Simulation summary

At the PBEsol+DMFT level, HfPdSi in P-62m shows a maximum long-time d-shell magnetic moment in the paramagnetic phase of 0.018 Bohr magnetons, a largest instantaneous d-shell magnetic moment of 0.799 Bohr magnetons and a QP mass enhancement of 1.009.
According to PBEsol+DMFT, a neutral missing Si atom in tetragonal NiSiP2 in P-4m2 (periodic cell with 32 atoms) has a maximum long-time d-shell magnetic moment in the paramagnetic phase of 0.188 Bohr magnetons and a largest instantaneous d-shell magnetic moment of 1.028 Bohr magnetons.
According to PBEsol+DMFT, a neutral N-on-Ni antisite in cubic W3Ni2N in P4_132 (periodic cell with 24 atoms) has a maximum long-time d-shell magnetic moment in the paramagnetic phase of 0.066 Bohr magnetons and a largest instantaneous d-shell magnetic moment of 1.060 Bohr magnetons.
At the PBEsol+DMFT level, a Ga atom occupying a Cu lattice site in triclinic CuPbF6 in P-1 (1 of 4 replaced) shows a maximum long-time d-shell magnetic moment in the paramagnetic phase of 0.958 Bohr magnetons and a largest instantaneous d-shell magnetic moment of 0.995 Bohr magnetons.